Computed values

r2SCAN meta-GGA run on amorphous InGaZnO4, Ga atom (bonded to 4 O; 2.92 Å from the defect) at an O vacancy holding one H (charge +1; as H on metal; the missing O was bonded to 1 In, 1 Ga and 1 Zn; nearest metals Zn at 1.9 Å, Ga at 2.0 Å, In at 2.2 Å, Ga at 2.6 Å and Ga at 2.9 Å) (remark: such values missed their lab check; a learned potential made the glass) finished: ⁷¹Ga quadrupole coupling constant (C_Q) = -10.6 MHz, EFG asymmetry parameter η = 0.36
r2SCAN meta-GGA run on amorphous In-Ga-O with In:Ga = 1:1, Ga atom (bonded to 5 O at 1.84 to 2.20 Å), quenched, defect-free, sample ID 3 (remark: such values missed their lab check; a learned potential made the glass) finished: ⁷¹Ga quadrupole coupling constant (C_Q) = -18.6 MHz, EFG asymmetry parameter η = 0.43
LAK on r2SCAN geometries run on amorphous Ga-Zn oxide (Ga:Zn = 5:1), Ga atom (with a share of the trapped electrons; neighbours O at 1.92, 2.07 and 2.16 Å; H at 1.70 Å; nearest metal Ga at 2.54 Å; 1.17 Å from the defect) at an O vacancy holding one H (charge -1; as H on metal; the missing O was bonded to 2 Ga and 1 Zn; nearest metals Ga at 1.2 Å, Ga at 1.8 Å, Zn at 2.5 Å, Ga at 3.3 Å and Ga at 3.3 Å) (remark: such values missed their lab check; a learned potential made the glass; metals trap two of the electrons, and in HSE06 such forms are almost never as stable as charge +1; the sign means little, as η is near 1) finished: ⁷¹Ga quadrupole coupling constant (C_Q) = 22.8 MHz, EFG asymmetry parameter η = 0.89
r2SCAN meta-GGA run on amorphous In-Ga-Zn-O (In:Ga:Zn = 1:3:6), Ga atom (bonded to 4 O; 3.28 Å from the defect) at an O vacancy holding one H (charge -1; as H on metal; the missing O was bonded to 1 Ga and 2 Zn; nearest metals Ga at 1.5 Å, Zn at 1.7 Å, Zn at 1.8 Å, Zn at 2.7 Å and Ga at 3.3 Å) (remark: such values missed their lab check; a learned potential made the glass; metals trap two of the electrons, and in HSE06 such forms are almost never as stable as charge +1) finished: ⁷¹Ga quadrupole coupling constant (C_Q) = 26.2 MHz, EFG asymmetry parameter η = 0.30